DFT results

| Compound | Symmetry | System | Functional | D(E) averaged from about 0.4 eV below to about 0.4 eV above E_F [states/eV per atom] |
|---|---|---|---|---|
| tetragonal BaIr4Si4 | I4/m | - | HSE03 | 0.236 |
| IrPd5 | P-6m2 | - | DFT-HSE06 | 1.280 |
| tetragonal ordered Mg0.75Zn0.25La | P4/mmm | neutral La vacancy (V_La) (14-fold site), 32-atom cell | DFT-HSE06 | 0.859 |
| monoclinic Sc2Co2Si | C2/m | - | N12 | 0.971 |
| tetragonal Zr2Si | I4/mcm | Ir on the Zr site (Ir_Zr), 1 in 16 | HISS | 0.410 |
| delta-MoN | P63mc | - | DFT-r2SCAN | 0.365 |
| orthorhombic Y3WO7 | C222_1 | neutral Y on the W site (Y_W), 44-atom cell | DFT-r2SCAN | 0.173 |
| monoclinic Ca2PtGe2 | C2/m | neutral Pt vacancy (V_Pt), 30-atom cell | rMS-RPBEl | 0.418 |